DFT results

At the DFT (r2SCAN) level, hafnium niobium aluminum carbide (Hf3Nb3Al2C4) (space group P3m1, #156) (at a pressure of 4 GPa) shows a volume per atom of 14 Å³ per atom.